Calculations on the gas-phase silylation Ga(CH3)3 + Si2Cl6 → Ga(SiCl3)(CH3)2 + SiCl3CH3 with transition-state theory with Eckart tunneling on r2SCAN-D4//ωB97X-D3(BJ) (remark: not checked against measurements) yield a log10 k at 100 °C (high-pressure limit, k in cm³ molecule⁻¹ s⁻¹) of -31.2, a log10 k at 200 °C (high-pressure limit, k in cm³ molecule⁻¹ s⁻¹) of -27.9, a log10 k at 300 °C (high-pressure limit, k in cm³ molecule⁻¹ s⁻¹) of -25.7 and a log10 k at 400 °C (high-pressure limit, k in cm³ molecule⁻¹ s⁻¹) of -24.1.

Calculations on gaseous Co(CO)(NO)(PMe3) (name: carbonyl(nitrosyl)(trimethylphosphine)cobalt) with binary-encounter-Bethe (BEB) theory on G0W0 levels//ωB97X-D3(BJ) (remark: not checked against measurements; spin-contaminated) yield a total electron impact ionisation cross-section at 50 eV of 21.7 Å², a total electron impact ionisation cross-section at 70 eV of 23.6 Å², a total electron impact ionisation cross-section at 100 eV of 23.6 Å², a total electron impact ionisation cross-section at 200 eV of 19.8 Å², a total electron impact ionisation cross-section at 500 eV of 12.3 Å² and a total electron impact ionisation cross-section at 1000 eV of 7.66 Å².

With r2SCAN+rVV10, we obtain for one adsorbed Pd atom on an Mg(0001) substrate a ΔEex (exchange with a surface atom) of -1.183 eV.

Calculations on MoCl4 on Si-terminated tetragonal MoSi2(112) at an initial Si adatom coverage of 16.9 × 10¹⁴ cm⁻² (1.24 nm² cell) with r2SCAN+rVV10//rev-vdW-DF2 (remark: the same calculation in rev-vdW-DF2 missed its lab check on clean surfaces; the surface itself rearranges; the layer rearranges into a lower form than its reference; the layer has a lower arrangement that the search missed) yield a surface binding energy of the adsorbate, Eb (negative if bound) of -2.79 eV.

Calculations on S(N)-Ga(Al) in wurtzite AlN (P6_3mc) (charge 0, spin 1/2, about Cs symmetry, nucleus: N with 3 Al at 1.86 to 1.88 Å and 1 Ga at 1.97 Å, 1.97 Å from the atom with the most spin) with HSE06 yield a site-projected net spin of p character (PAW sphere) of 0.035 electrons.

With r2SCAN, we obtain for C on O's site next to Ti on Hf's site in HfZrO4 (Pc) (an ordered alloy, in its lowest form at each charge) (remark: not checked against measurements) a lowest principal value of the force dipole tensor at defect charge q = -2, Fermi level at the top of the valence band (positive when it dilates the crystal) of 0.0 eV, a middle eigenvalue of the elastic dipole tensor, charge state -2, EF at the valence band maximum (positive for lattice expansion) of 7.5 eV and a maximum principal elastic dipole, charge -2, EF − E_VBM = 0 (positive for expansion) of 10.3 eV.

Calculations on a Zn atom (bonded to 4 O at 1.92 to 2.03 Å) in amorphous oxide of In and Zn in the atomic ratio 1:3 (defect-free, quenched sample 7) with r2SCAN (remark: such values missed their lab check; a learned potential made the glass) yield a nuclear quadrupole coupling constant C_Q of ⁶⁷Zn of 24.6 MHz and an electric-field-gradient (EFG) asymmetry η of 0.75.

Calculations on a Zn atom (bonded to 5 O; 3.40 Å from the defect) at interstitial H (charge -1; as H on metal; nearest metals Zn at 1.6 Å, Zn at 1.7 Å, In at 3.1 Å, In at 3.4 Å and Zn at 3.4 Å) in amorphous InGaZnO_x (In/Ga/Zn molar ratio 5/1/6) with r2SCAN (remark: such values missed their lab check; a learned potential made the glass; usually not the lowest form at this charge; includes a lasting rearrangement of the glass) yield a nuclear quadrupole coupling constant C_Q of ⁶⁷Zn of -9.3 MHz and an electric-field-gradient (EFG) asymmetry η of 0.74.